According to HSE06+D3(BJ), 1T-tantalum diselenide has a density of electronic states g(E) within roughly 0.2 eV on either side of the Fermi level of 0.373 states/eV per atom and an average electron speed at the Fermi level of 7.129 10⁵ m/s.
According to PBEsol, Nb2CN in Cmc21, orthorhombic has a density of electronic states g(E) within roughly 0.2 eV on either side of the Fermi level of 0.504 states/eV per atom.
At the mBEEF level, InGa2Ge in R-3m, rhombohedral shows a density of electronic states g(E) within roughly 0.2 eV on either side of the Fermi level of 0.414 states/eV per atom and an average electron speed at the Fermi level of 11.60 10⁵ m/s.
At the HSE06 level, Pt4ZnGe2 in P4/mmm shows a density of electronic states g(E) within roughly 0.2 eV on either side of the Fermi level of 0.258 states/eV per atom.